DFT results

r2SCAN on r2SCAN+rVV10 geometries predicts that a surface Ta atom (bonded to H and 3 N, and to C of the adsorbate; level with the adsorbate-free surface's top heavy atom) beside reacted SiMe3(NMe2) (split into C4H12NSi (on Ta), CH2 (on Ta) and H (on Ta)) on bare θ-TaN(0001), ending in Ta (adsorbed at a surface density of 1.12 × 10¹⁴ per cm²) (remark: the surface is metastable, as it has a lower form; other products may be lower) has a Ta Bader charge (ground state) of 1.04 e and a final-state partial charge on Ta from Bader analysis, including the charge of the core hole of 0.44 e.